Compound & Case & Functional & Remark & Distance from Nb to As (the 4 nearest As) [Å] & Stretching force constant between Nb and As (the 4 nearest As) [eV/Å²] \\
\hline
GaAs (gallium monoarsenide) & Nb substitutional on Ga (Nb_{Ga}), charge state 0, 2 unpaired spins & PBEsol & from a small supercell, whose images affect the defect strongly & 2.51 & 8.7 \\